{"formula": "PtPdCaGe2", "sg": "P4/nmm", "case": "(100) surface, 8.6 Å slab", "xc": "DFT (PBEsol)", "density of states within about 0.2 eV of the Fermi energy [states/eV per atom]": 0.592}
{"formula": "ordered TiS0.5Te1.5", "sg": "Pm", "xc": "r2SCAN+rVV10", "density of states within about 0.2 eV of the Fermi energy [states/eV per atom]": 0.326}
{"formula": "Nb2HfCN2", "sg": "I4mm", "case": "(110) surface, 6.7 Å slab", "xc": "r2SCAN meta-GGA", "density of states within about 0.2 eV of the Fermi energy [states/eV per atom]": 0.343}
{"formula": "Al2Co3B2", "sg": "Cmmm", "xc": "r2SCAN meta-GGA", "density of states within about 0.2 eV of the Fermi energy [states/eV per atom]": 0.608}
{"formula": "Sn4PtIr", "sg": "P4/mmm", "case": "(101) surface, 7.4 Å slab", "xc": "r2SCAN meta-GGA", "density of states within about 0.2 eV of the Fermi energy [states/eV per atom]": 0.350}
{"formula": "Al2La3Mg", "sg": "P-3m1", "case": "(11-20) surface, 8.0 Å slab", "xc": "r2SCAN meta-GGA", "density of states within about 0.2 eV of the Fermi energy [states/eV per atom]": 0.960}
{"formula": "Sn6Co4Ca", "sg": "I-42m", "case": "(001) surface, 4.6 Å slab", "xc": "r2SCAN+rVV10", "remark": "doubtful", "density of states within about 0.2 eV of the Fermi energy [states/eV per atom]": 1.072}
{"formula": "GaCoRuZr", "sg": "F-43m", "case": "(110) surface, 4.3 Å slab", "xc": "HSE06 hybrid DFT", "density of states within about 0.2 eV of the Fermi energy [states/eV per atom]": 0.437}